DFT results

Formula & System & Theory & Internuclear distance of the scissile Ge–Si bond to the leaving group [Å] & abs(ν$_{imag}$) [1/cm] & Ge-F distance (forming bond) [Å] & Angle θ between the incipient bond and the bond to the leaving group (LG) [degrees] \\
\hline
transition state in the aqueous cleavage of the Ge-Si bond of GeH2(SiH3)-SiH3 (a cluster model of SiGe) by HF & no further explicit waters, etchant at 1 mol/L, direct path with no adduct; at this point: Ge-F forms, Ge-Si breaks and H transfer & B3LYP-D4/C-PCM & 2.748 & 675 & 2.744 & 67 \\